DFT results

tetragonal Al7NP6 [I-4m2] by PBEsol → transverse elastic wave velocity in the polycrystal 4.439 km/s, Debye temperature from elastic constants 555.8 K
In5P4As [I-4m2] by LDA → transverse elastic wave velocity in the polycrystal 2.546 km/s, Debye temperature from elastic constants 287.7 K
trigonal SrOsRuO6 [P312] by LDA → transverse elastic wave velocity in the polycrystal 2.424 km/s, Debye temperature from elastic constants 343.5 K
triclinic ScAsS3Se [P1] by PBEsol → transverse elastic wave velocity in the polycrystal 2.131 km/s, Debye temperature from elastic constants 245.3 K
monoclinic Sr2PdPtH8 [C2/m] by PBEsol → transverse elastic wave velocity in the polycrystal 1.833 km/s, Debye temperature from elastic constants 267.6 K
orthorhombic Sr4NiPtCu2P4 [Imm2] by PBEsol → transverse elastic wave velocity in the polycrystal 2.837 km/s, Debye temperature from elastic constants 344.7 K
monoclinic SrCa2Cd3Se6 [C2] by PBEsol → transverse elastic wave velocity in the polycrystal 2.225 km/s, Debye temperature from elastic constants 254.3 K
tetragonal Sr4SbPBr2 [I-4m2] by PET-OMAD-S (machine-learned potential) → transverse elastic wave velocity in the polycrystal 2.029 km/s, Debye temperature from elastic constants 209.3 K